First-principles data

dried a-SiO2 with strained, exposed Si atoms and 1.4 free OH groups per nm², C atom (bonded to 2 H, C and P) of intact adsorbed BuPO3H2, adsorption density 0.69 nm⁻² by r²SCAN ΔSCF on r²SCAN+rVV10 geometries (remark: not checked against measurements; one small patch, and a learned potential made the glass; the surface is metastable, as it has a lower form; at best metastable, as a reacted form is lower) -> core-level C 1s binding-energy shift (relative to C bonded to 2 H, C and P in gaseous BuPO3H2) 1.03 eV, initial-state part of the C 1s shift (relative to C bonded to 2 H, C and P in gaseous BuPO3H2) 1.61 eV, final-state (screening) part of the C 1s shift (relative to C bonded to 2 H, C and P in gaseous BuPO3H2) -0.58 eV